Q: What does PET-OMAD-S (machine-learned potential) give for MgZnHg2S4 [I-42m, #121] (remark: without LO-TO splitting)?
A: The highest phonon wavenumber at q = 0 (without LO–TO splitting) is 334 1/cm.

Task: estimate the DFT (r2SCAN) result for TaW2Mo [Immm, #71] (16 GPa).
Answer: a 3.133 angstrom, lattice constant b 4.420 angstrom, c-axis length 8.922 angstrom, density 17.33 g/cm^3, mean distance to the closest neighbouring atom 2.700 angstrom and shortest Ta–X distance (X in the first shell) 2.709 angstrom

Q: What does hybrid DFT (HSE06) give for GeSe2 [Pa-3, #205] (in the unit cell of PbSe2)?
A: The computed band gap Eg is 0.97 eV.
When unstrained GeSe2 (amorphous) is measured, the optical gap is 2.1 eV (298 K).

Q: What does DFT (PBEsol) give for Zr3Cu [P4/mmm, #123]?
A: The density of states within about 0.2 eV of the Fermi energy is 0.841 states/eV per atom, the direction-averaged Drude plasma frequency is 3.759 eV, the in-plane Drude plasma frequency is 3.962 eV, the ωp ∥ c is 3.316 eV, the product of resistivity and electron mean free path, averaged over directions is 14.39 10⁻¹⁶ Ω m² and the basal-plane ρλ is 12.79 10⁻¹⁶ Ω m².

Task: estimate the MS0 result for zinc-blende SiGe (uniaxially strained by +0.5% along [110]).
Answer: average volume per atom 21.3 A^3/atom

Q: What does BLYP give for Ba4SSe3 [P4/mmm, #123]?
A: The average volume per atom is 38.2 A^3/atom.

Task: estimate the RPA@r²SCAN result for ZrAgCu [P-6m2, #187].
Answer: formation enthalpy -0.05 eV atom⁻¹

Q: What does DFT (LDA) give for In3GaP3As [Amm2, #38]?
A: The average volume per atom is 24.2 A^3/atom.